Calculated properties

am-Ga2O3, Ga atom (with a share of the trapped electrons; neighbours O at 1.87, 1.87 and 1.92 Å; nearest metal Ga at 2.33 Å; 2.49 Å from the defect) at interstitial H (charge -1; as a hydroxyl; nearest metals Ga at 2.5 Å, Ga at 2.5 Å, Ga at 2.8 Å, Ga at 2.9 Å and Ga at 3.1 Å) by r2SCAN ΔSCF (remark: not checked against measurements; a learned potential made the glass; metals trap two of the electrons; without the cell's charged background, about 0.2 eV higher per unit of positive charge) => core-level Ga 2p binding-energy shift (relative to its element's mean in the defect-free film) -0.62 eV
amorphous Ga-Zn oxide (Ga:Zn = 2:1), metal with a share of the trapped electrons at an O vacancy holding one H (charge -1; with two electrons trapped on metals) by HSE06 ΔSCF on r2SCAN geometries (remark: not checked against measurements; a learned potential made the glass; without the cell's charged background, about 0.2 eV higher per unit of positive charge; some sites may ionize in a larger cell; some sites include a lasting rearrangement of the glass) => core-level Ga 2p binding-energy shift (relative to its element's mean in the defect-free film, mean over 40 sites where that is Ga) -0.63 eV, core-level Ga 2p binding-energy shift (relative to its element's mean in the defect-free film, lowest of 40 sites where that is Ga) -1.19 eV, core-level Ga 2p binding-energy shift (relative to its element's mean in the defect-free film, highest of 40 sites where that is Ga) -0.19 eV, core-level Ga 2p binding-energy shift (relative to its element's mean in the defect-free film, mean over the 3 sites where it's bonded to 2 O and 1 H) -0.38 eV, core-level Ga 2p binding-energy shift (relative to its element's mean in the defect-free film, mean over the 32 sites where it's bonded to 3 O) -0.66 eV, core-level Ga 2p binding-energy shift (relative to its element's mean in the defect-free film, mean over the 3 sites where it's bonded to 3 O and 1 H) -0.44 eV